1. ScNbO4 in No. 115: MACE-MPA-0+D3(BJ) (machine-learned potential) lowest optical phonon at the zone centre (negative if imaginary) -115.8 cm⁻¹
2. RuCoPtNi in No. 47, on the lattice of FeCoPtNi: PBE density of states within about 0.2 eV of the Fermi level 1.436 states/eV per atom, spin polarisation near the Fermi level -8.54 %, largest spin moment on one atom 1.414 μB
3. ScAl3N4 in P3m1: PET-MAD-S 1.6 (machine-learned potential) formation energy -1.65 eV per atom
4. ordered Hf0.25Zr0.25Ti0.5O2 in No. 6, +2% biaxial strain in the (001) plane: MACE-MPA-0+D3(BJ) (machine-learned potential) volume 11.8 Å³ per atom
5. B4N3As in No. 8: PBE (remark: doubtful: the gap is so narrow that the bands may be crossed or inverted) calculated smallest direct gap 0.310 eV
6. ordered Hf0.75Zr0.25Se1.25Te0.75 in No. 6, -3% biaxial strain in the (001) plane: PBE+D3(BJ) calculated band gap 0.00 eV
7. In2GaAlAs2P2 in Pmm2: PBE+D3(BJ) hole mass (harmonic mean over directions) 0.169 m_e
8. Fe3Pt2Mn3 in P-4m2: PBE (remark: not the ground state; doubtful) density of states within about 0.2 eV of the Fermi level 1.126 states/eV per atom
9. ordered LiBr0.5Cl0.5 in No. 166: PET-MAD-S 1.6+D3(BJ) (machine-learned potential) volume 18.1 Å³ per atom
10. SiH in P-3m1, -1% biaxial strain in the (0001) plane: rev-vdW-DF2 (remark: doubtful) hole mass (harmonic mean over directions) 0.288 m_e
11. SrHfO3 in P4/mbm: SevenNet-0 (machine-learned potential) formation energy -3.42 eV per atom [experiment: SrHfO3 (Pnma): formation enthalpy = -426.26 kcal/mol (298 K)]
12. ordered MoS0.5SeTe0.5 in No. 156: PET-OMAD-S+D3(BJ) (machine-learned potential) volume 19.0 Å³ per atom